{"compound": "LaTlSeTe", "space_group": "No. 160", "system": "(11-20) slab, 8.9 Å film", "method": "GW (G₀W₀@r²SCAN)", "calculated minimum direct energy gap [eV]": 3.548}
{"compound": "Li4OBrCl", "space_group": "No. 63", "method": "PBEsol+D3", "remark": "doubtful", "direction-averaged hole mass m_h (harmonic mean) [m_e]": 2.277}
{"compound": "La2CrGa6", "space_group": "No. 225", "method": "PBEsol", "remark": "not the ground state; doubtful", "electronic density of states near the Fermi level (within about 0.2 eV) [states/eV per atom]": 0.524}
{"compound": "MgNi4Zn", "space_group": "F-43m", "system": "neutral Ni-on-Zn antisite, 24-atom cell", "method": "r²SCAN+rVV10", "electronic density of states near the Fermi level (within about 0.4 eV) [states/eV per atom]": 0.972}
{"compound": "MoRh6Sn", "space_group": "No. 123", "system": "Ge_Sn center, 1 in 4", "method": "BEEF-vdW", "remark": "doubtful: it includes the strain energy of another functional's geometry", "substitution energy E_sub [eV]": 0.2}
{"compound": "In3Ga5P7As", "space_group": "Pmm2", "system": "neutral In vacancy (site 1 of 3), 32-atom cell", "method": "r2SCAN", "remark": "doubtful: the moment doesn't fit the electron count, so bands are partly filled on this k-mesh", "net magnetic moment of the simulation cell (spin only) [μB]": 1.482, "max. atomic spin moment m_s [μB]": 0.189}
{"compound": "CuInS2", "space_group": "Pna21", "system": "(010) surface, 15.5 Å film", "experimental value": "CuInS2 (chalcopyrite, I-42d): electron affinity = 4.04 eV", "method": "r2SCAN", "CBM depth below vacuum [eV]": 4.4}
{"compound": "Ta2IrAl3", "space_group": "No. 194", "system": "Ir_Ta^0 center, 36-atom cell", "method": "HSE06", "electronic density of states near the Fermi level (within about 0.4 eV) [states/eV per atom]": 0.377}
{"compound": "Cs3K2AuAs2", "space_group": "No. 166", "system": "(11-20) slab, 8.9 Å film", "method": "r2SCAN", "CBM depth below vacuum [eV]": 1.9}
{"compound": "WN2", "space_group": "P6422", "method": "EV93", "calculated minimum direct energy gap [eV]": 1.245}
{"compound": "AgZnGaS3", "space_group": "No. 8", "system": "(010) slab, 9.5 Å film", "method": "LDA", "valence band maximum below the vacuum level [eV]": 6.0}
{"compound": "Co2AsTe2", "space_group": "No. 194", "system": "isolated sheet, 2 layers", "method": "HSE03", "remark": "doubtful", "workfunction [eV]": 5.0}
{"compound": "LaCu3Ge2", "space_group": "No. 194", "method": "HSE06", "remark": "doubtful: it includes the strain energy of another functional's geometry", "E_form [eV per atom]": -0.4}
{"compound": "zinc metasilicate (ZnSiO3)", "space_group": "No. 30", "system": "(010) slab, 3.6 Å film", "method": "optB88-vdW", "valence band maximum below the vacuum level [eV]": 6.3}
{"compound": "ordered Cd0.2Zn0.8S0.8Te0.2", "space_group": "No. 5", "method": "SevenNet-l3i5 (machine-learned potential)", "V/N [Å3/atom]": 23}
{"compound": "LaRhSiN", "space_group": "No. 129", "system": "(100) slab, 7.9 Å film", "method": "LDA", "workfunction [eV]": 3.5}